[HSE06 at r²SCAN's lattice] alpha-GaN, B_{Ga}–Mg_{Ga} center, q = 0, point group C1: interatomic distance d_B–N from the defect B, averaged over 2 adjacent N atoms = 1.508 Å
[RPBE at r²SCAN's lattice] BN (F-43m), B_{i}, tetragonal (D2d) defect with net charge +1: interatomic distance d_B–N from the defect B, averaged over 2 adjacent N atoms = 1.429 Å